Simulation summary

* ZnMn2Te4 (Fd-3m): DFT (r2SCAN) total magnetic moment per atom 1.14 Bohr magnetons per atom
* ordered Cs₀.₅Na₀.₅F (Cmcm, No. 63): r2SCAN+rVV10 total magnetic moment per atom 0.00 Bohr magnetons per atom